First-principles data

| Formula | Symmetry | Method | Bulk elastic modulus [GPa] |
|---|---|---|---|
| Cd4Se3S | P-43m, #215 | DFT (LDA) | 58 |
| HfTa2C3 | Immm | DFT-PBE | 295 |